Simulation summary

Compound	System	Functional	Mean coordination bond length ⟨W–O(carboxyl)⟩ [Å]	Mean W–oxo bond distance [Å]	Mean tungsten–oxygen distance for coordinated OH⁻ [Å]	Number of H-bonds donated to outer-shell waters	Number of hydrogen bonds accepted from outer-sphere water molecules
aqueous species WO<sub>2</sub>(C<sub>2</sub>O<sub>4</sub>)(OH)<sub>2</sub>²⁻	octahedral, singlet, ligand bound by 2 carboxyl O; ligand, in any protonation state: oxalate	B3LYP-D4/C-PCM with 12 explicit outer waters	2.228	1.752	1.957	2	8
aqueous species WO<sub>2</sub>(C<sub>2</sub>H<sub>3</sub>O<sub>2</sub>)(OH)<sub>3</sub>²⁻	octahedral, singlet, ligand bound by 1 carboxyl O; ligand, in any protonation state: acetate	B3LYP-D4/C-PCM with 12 explicit outer waters	2.323	1.759	2.009	1	9